compound	symmetry	system	functional	remark	surface energy σ [J/m^2]
HgSbP	P3m1	(11-20) surface, 5.8 Å film	HSE	doubtful: it includes the strain energy of another functional's geometry	0.18
ZrPo	P63/mmc	(10-10) surface, 6.5 Å film	PET-MAD-S 1.6 (machine-learned potential)	-	0.20
BaCuScTe3 (110)	P21/m, monoclinic	7.6 Å thick film	r²SCAN	-	0.41
Pd6ScSn2 (10-10)	P-62m, hexagonal	6.5 Å thick film	GGA-PBEsol	-	1.30
AgW (100)	Cmme, orthorhombic	4.7 Å thick film	r²SCAN	-	1.81
As2Ni8Sn (001)	P-1, triclinic	12.0 Å thick film	HSE12s	doubtful: it includes the strain energy of another functional's geometry	1.67
rhombohedral sodium azide (10-10)	-	6.3 Å thick film	rev-vdW-DF2	doubtful: it includes the strain energy of another functional's geometry	0.45
PPt6Y2 (0001)	R-3m, rhombohedral	22.7 Å thick film	HSE	doubtful: it includes the strain energy of another functional's geometry	0.98
Pt5Pd3	P4/mmm	(110) surface, 5.9 Å film	MACE-MPA-0 (machine-learned potential)	-	1.84
Ag2Ba2CaS4 (010)	C2/m, monoclinic	4.0 Å thick film	HSE	-	0.43
TiTa2Ru4Al	P4/mmm	(110) surface, 4.4 Å film	HSE	doubtful: it includes the strain energy of another functional's geometry	2.58
Co4Pt3 (001)	I4/mmm, tetragonal	12.5 Å thick film	r2SCAN+rVV10	doubtful: it includes the strain energy of another functional's geometry	2.20
Ca2Cu3Zn (10-10)	P63/mmc, hexagonal	13.8 Å thick film	HSE	doubtful: it includes the strain energy of another functional's geometry	0.63
MgO3Zn2 (010)	Cc, monoclinic	4.8 Å thick film	MACE-MPA-0 (machine-learned potential)	-	1.16
Cd2HgS2Se	Cmc21	(100) surface, 6.3 Å film	HSE	-	0.36
Al2GaIn3N6 (100)	C2, monoclinic	14.9 Å thick film	rev-vdW-DF2	doubtful: it includes the strain energy of another functional's geometry	1.95